crystal & symmetry & case & method & remark & result \\
\hline
SnO2 (P42/mnm) with F on 2.08% of the O sites (1.1×10²¹ cm⁻³) & - & periodic array of neutral dopants, at the undoped r2SCAN lattice, no spin-orbit coupling & DFT-r2SCAN & the same calculation in HSE06 missed its lab check & c-axis optical effective mass of the undoped host at the same electron density in the rigid-band approximation 0.356 m0; conductivity effective mass perpendicular to c (pristine host, rigid-band model, same electron density) 0.435 m0 \\
tungsten aluminum boride MAB phase & - & DFT-r2SCAN optimised structure, c0 < a0 < b0 & r2SCAN + SOC + Boltzmann transport with a constant mean free path & the same calculation in r2SCAN missed its lab check; so anisotropic that a polycrystal's value can lie far from the mean & 1/(e·abs(mean RH)) at 295 K 0.533 ×10²² cm⁻³; μH(295 K) per nm of mean free path 4.56 cm²/Vs \\
Mo(110), with half a layer of O in threefold hollows (2×1) & - & O atom (bonded to Ru) of intact adsorbed RuO4, coverage 0.89 per nm² & r2SCAN ΔSCF on r2SCAN+rVV10 geometries & its lab check passed, but had no case like this; partly dissociated, with a bond stretched by over 18%; at best metastable, as a reacted form is lower; a bond of the surface opens & O 1s BE (vs. EF, one-point calibration to experiment) 530.40 eV \\
gas-phase dissociative ionization e⁻ + GaMe3(C2H4) → GaMe3 + C2H4⁺ + 2 e⁻ & - & - & B2GP-PLYP-D3(BJ)//ωB97X-D3(BJ) & not checked against measurements & thermochemical threshold Eth(0 K) 10.51 eV \\
reaction Al(hfac)Cl2* → Al(hfac)Cl* + Cl* on Al-terminated θ-CuAl2(001) & - & hfac: hexafluoroacetylacetonate & rev-vdW-DF2 & this method missed its lab check & barrier height from the adsorbed reactant to the transition state 0.37 eV; saddle-point energy with respect to the gaseous reactant -2.25 eV \\
amorphous HfO₂ film surface with an areal OH density of 6.7/nm² & - & reaction O-H* + HfCl4 → O-HfCl3* + HCl at a full inhibitor layer of acetylacetone (enol) (bound by Hacac + OH* → C5H7O2* + H2O; 3.3 per nm²), slab cell with a surface area of 1.19 nm² & r2SCAN+rVV10 & not checked against measurements; one patch of a glass that a learned potential made & reaction energy to the adsorbed products, relative to the separated reactants -0.60 eV; ΔE_rxn (separated reactants → separated products) -0.09 eV \\
silicon & - & Fe(Si), charge 0, spin 2, about Cs symmetry, nucleus: Si with 4 Si at 2.34 to 2.36 Å, 3.92 Å from the atom with the most spin, mean of 3 alike & DD-PBE0 on HSE06 geometries & - & site spin magnetisation (Voronoi-cell integration) 0.028 electrons \\
amorphous phase of ZrO₂ & - & reaction Zr-O + NH3 → Zr-NH2 + H-O of one molecule with one Zr-O bond, at one 2.03 Å bond picked for a low transition state, with the attacked Zr bonded to 7 O, and the leaving O to 3 Zr at angles of 106° and 110° to the bond, before the molecule comes & r2SCAN+rVV10 & a learned potential made the glass & q_Bader(attacked Zr) 2.66 e; partial charge (Bader) on the leaving O -1.26 e \\
amorphous InGaZnO₄ generated with a cooling rate of 3 K/ps & - & In atom (bonded to 6 O at 2.06 to 2.45 Å), sample 1, generated by quenching, no defect introduced & LAK on r2SCAN geometries & such values missed their lab check, which had only other elements; a learned potential made the glass; the sign means little, as η is near 1 & C_Q (e²qQ/h) of ¹¹⁵In 153 MHz \\
gas-phase reaction Pt(dmap)2 + H2O → Pt(OH)(dmap) + Hdmap & - & dmap: 1-dimethylamino-2-propoxo & transition-state theory on r2SCAN-D4//PBE0-D3(BJ) & not checked against measurements; the saddle lies below the separated products; the barrier from the reactants' complex may be much higher & log10(k_obs/s⁻¹) under pseudo-first-order conditions, 100 Pa co-reactant, 200 °C -8.6; log10(k_obs/s⁻¹) under pseudo-first-order conditions, 100 Pa co-reactant, 300 °C -5.4; log10(k_obs/s⁻¹) under pseudo-first-order conditions, 100 Pa co-reactant, 400 °C -4.2 \\
CH3C(C)C(CH3)CHO adsorbed on Ru(10-15) & - & - & RPBE//rev-vdW-DF2 & the same calculation in rev-vdW-DF2 missed its lab check & E_form (ref. CH₄(g), H₂O(g), H₂(g)) 6.45 eV \\
gaseous SnHCl & - & name: chlorohydridotin & ωB97M-V//ωB97X-D3(BJ) & - & contribution of tin 5p atomic orbitals to the molecular orbital holding the excess electron in the relaxed anion 94 %; contribution of chlorine 3p atomic orbitals to the molecular orbital holding the excess electron in the relaxed anion 5 %; r_rms (added-electron orbital, anion at its optimized geometry) 2.1 Å \\
alpha-titanium silicocarbide & - & - & RPBE + Boltzmann transport & the same calculation in r2SCAN missed its lab check & phonon-limited electron mean free path at 295 K along the a axis, calculated as ρλ divided by the phonon-limited resistivity 9.13 nm; λc at 295 K, electron mean free path from (ρλ)_c/ρph,c 6.59 nm; current-weighted electron mean free path along the a axis at 295 K 10.3 nm; current-weighted electron mean free path along the c axis at 295 K 7.37 nm \\
amorphous oxide with a metal composition of In:Ga:Zn = 1:3:2 & - & O atom (neighbours Ga at 1.87 Å (which has 5 O), Zn at 1.96 Å (4 O), In at 2.11 Å (5 O); H at 2.25 Å; 2.25 Å from the defect) at interstitial H (charge 0; as H on metal; nearest metals Zn at 1.9 Å, In at 2.2 Å, Ga at 2.2 Å, Ga at 3.1 Å and Ga at 3.3 Å) & HSE06 on r2SCAN geometries & a learned potential made the glass; the structure isn't a minimum in HSE06; this form is never the stable one in HSE06 & s-projected atomic spin population (PAW sphere) 0.005 electrons; p-projected spin density integrated over the atomic PAW sphere 0.151 electrons \\
a 5-atom Ni cluster on TiN(111), with a full layer of O in the places of the next N & - & lowest heaped or upright form & r2SCAN+rVV10 & an idealized termination & smallest Ni-Ni separation within the cluster 2.25 Å; d_min(O_surf) 1.84 Å; Bader charge transfer from the cluster to the support (positive when the cluster loses electrons) 1.45 e; total Hirshfeld spin moment of the cluster 3.9 μ_B; cluster adhesion energy referenced to the unrelaxed gas-phase cluster in its supported shape (positive means bound) 5.04 eV \\
beta-Si3N4 & P63/m & Li on Si's site & DFT-r2SCAN & - & Bader charge on Li for defect charge state q = +3 0.91 e; Bader charge on Li for defect charge state q = 0 0.86 e; Bader charge on Li for defect charge state q = -1 0.86 e; Bader charge on Li for defect charge state q = -2 0.86 e; Bader charge on Li for defect charge state q = -3 0.86 e \\
clean W(110) surface & - & HfCl4 adsorbed on a full inhibitor layer of ethanol (bound by EtOH → C2H5O* + ½ H2; 6.7 per nm²), less one molecule per cell,, slab cell with a surface area of 1.48 nm² & optB88-vdW//r2SCAN+rVV10 & not checked against measurements; it binds more strongly between the inhibitors; the reference layer relaxed to a lower form & molecular E_ads, negative for exothermic adsorption -0.50 eV \\
methylated a-SiO₂ (SiOCH model) with 2.8 Si-CH₃ and 1.4 OH per nm² & - & reaction O-H* + Ru(tmm)(CO)3 → O-Ru(CO)3(tmm·H)* (Ru(tmm)(CO)3 = tricarbonyl(trimethylenemethane)ruthenium) at a full inhibitor layer of pivalic acid (bound by tBuCOOH + OH* → C5H9O2* + H2O; 0.7 per nm²), 1.45 nm² slab cell, gas phase at 10 Pa & transition-state theory on rev-vdW-DF2//r2SCAN+rVV10 & not checked against measurements; one patch of a glass that a learned potential made; the product can fall back, so it assumes a further step that takes 1 s; the slab may have a lower form; with estimated vibrations & lg(r_net / s⁻¹) per site, competing pathways excluded, T = 150 °C -14.9; lg(r_net / s⁻¹) per site, competing pathways excluded, T = 250 °C -14.8; lg(r_net / s⁻¹) per site, competing pathways excluded, T = 350 °C -14.6 \\
HCHO(ads) → CH₂(ads) + O(ads) on Si-terminated C54-phase TiSi₂(111) & - & - & harmonic transition-state theory on RPBE//rev-vdW-DF2 & - & log10 of the forward rate constant in s⁻¹ at 200 °C 6.9; log10 of the forward rate constant in s⁻¹ at 300 °C 8.0; log10 of the forward rate constant in s⁻¹ at 400 °C 8.8; common logarithm of the rate constant of the back reaction in s⁻¹ per site, at 300 °C and unit coverages -1.0; log10 of the fraction of gas-phase collisions with the surface that lead to reaction at 300 °C -3.0 \\
gas-phase reaction Mn2(CO)10 → 2 Mn(CO)5 & - & - & PBE0-D3(BJ) & not checked against measurements; the dimer is a loose pair & Δ_dissH(298 K) 159.1 kJ mol⁻¹; entropy of reaction, ΔS_rxn (T = 298 K, P = 1 bar) 221 J/(mol K) \\
pre-reaction complex of the gas-phase silylation Ta(CH₃)₃Cl₂ + Si₂H₆ → Ta(SiH₃)(CH₃)₃Cl + SiH₃Cl & - & multiplicity = 1 & ωB97M-V//ωB97X-D3(BJ) & not checked against measurements & H − H(separated reactants) at 298 K -9.3 kJ mol⁻¹ \\
gaseous Mo(NtBu)2(OH)2 & - & name: bis(tert-butylimido)dihydroxomolybdenum & B2GP-PLYP-D3(BJ)//ωB97X-D3(BJ) & not checked against measurements; spin-contaminated & ionisation energy (vertical) 8.93 eV; adiabatic ionization potential 8.03 eV \\
gas-phase ligand exchange between Rh(CH₂CHCH₂)(CO)₂ and Al(CH₃)₃ to form Rh(CH₃)(CO)₂ and Al(CH₂CHCH₂)(CH₃)₂ & - & - & transition-state theory with Eckart tunneling on ωB97M-V//ωB97X-D3(BJ) & not checked against measurements; in ωB97M-V at 300 °C it's limited by the products' separation, so only an upper bound & base-10 logarithm of the limiting high-pressure rate constant k∞ in cm³ molecule⁻¹ s⁻¹ at 100 °C -29.5; base-10 logarithm of the limiting high-pressure rate constant k∞ in cm³ molecule⁻¹ s⁻¹ at 200 °C -24.9; base-10 logarithm of the limiting high-pressure rate constant k∞ in cm³ molecule⁻¹ s⁻¹ at 300 °C -21.8; base-10 logarithm of the limiting high-pressure rate constant k∞ in cm³ molecule⁻¹ s⁻¹ at 400 °C -19.7 \\
slab model of the monoclinic Hf₀.₅Zr₀.₅O₂ (010) surface (P21/c, free-standing, 6 cation layers) & - & Hf and Zr on alternating planes, each surface covered with 2 HCl per 27 Å² cell & HSE06 on r2SCAN+rVV10 geometries & not checked against measurements; sensitive to the arrangement of H; the k-mesh can miss a band edge & mean electron affinity χ of the two faces, referenced to the bulk conduction band minimum 3.87 eV \\